formula, space group, system, functional, lattice thermal conductivity [W/(m K)], isotopically pure lattice thermal conductivity [W/(m K)], lattice thermal conductivity in 100 nm grains [W/(m K)], lattice thermal diffusivity [mm²/s], isochoric heat capacity [MJ/(m³ K)], heat capacity weighted anharmonic linewidth percent of frequency, observed
BaCa3Se4, P63/mmc, at 300 K, r2SCAN+rVV10, 4.8, 5.0, 3.5, 3.4, 1.42, 0.97, -
CdSnP2 chalcopyrite, -, at 300 kelvin, r2SCAN+rVV10, 17, 17, 5.6, 11, 1.49, 0.48, "thermal conductivity 14 W/(m K) (chalcopyrite, 300 K)"